| Formula | Symmetry | Case | Method | Remark | Surface energy [J m-2] |
|---|---|---|---|---|---|
| Ti6ON2 | P-31m | (2-1-11) surface | r2SCAN+rVV10 | - | 2.13 |
| FeCo6Al5 | Cmmm | (131) surface | r2SCAN meta-GGA | - | 2.55 |
| ZrIr | Cmcm | (131) surface | r2SCAN meta-GGA | - | 1.81 |
| CoAs2O6 | P-31m | (0001) surface | r2SCAN+U+rVV10 | may be polar | 2.26 |